DFT results

| Compound | Case | Theory | Remark | Adsorption energy (negative if bound) [eV] |
|---|---|---|---|---|
| butanal adsorbed on α-cristobalite SiO2(101) with 4.9 single silanols per nm² | 0.61 intact molecules per nm² | ωB97M-V//r2SCAN+rVV10 | the same calculation in r2SCAN+rVV10 missed its lab check; at best metastable, as a reacted form is lower in r2SCAN+rVV10 | -0.86 |